wurtzite zinc monosulfide(11$\bar{2}$0) slab, thickness t = 5.8 Å
functional: PBE
valence band maximum below the vacuum level: 6.26 eV
experiment: ZnS (phase not stated): ionisation energy = 7.5 eV (photothreshold)